Simulation summary

G₀W₀@PBEsol predicts that PtCuGa4 in P4/mmm (start: PBEsol) has a lifetime of electrons at 2 eV by G0W0 from PBEsol of 13.2 fs, an inelastic mean free path of electrons at 2 eV by G0W0 from PBEsol of 12.5 nm, a lifetime of holes at 2 eV by G0W0 from PBEsol of 9.4 fs, an inelastic mean free path of holes at 2 eV by G0W0 from PBEsol of 7.5 nm and an inelastic mean free path of electrons at 5 eV by G0W0 from PBEsol of 3.1 nm.

r²SCAN predicts that MgTe in F-43m (temperature: 300) has a lattice thermal conductivity along c at 300 K by the Boltzmann equation in r2SCAN of 18.16 W/(m K).

HSE06 gives Cd$_{2}$OS in #122 a calculated least direct gap of 1.32 eV, a density of 5.58 g/cm³ and an energy above competing phases of 46 meV/atom.

r²SCAN predicts that Cu$_{2}$ZrSe$_{2}$S in #12 has an energy of formation of -0.94 eV per atom.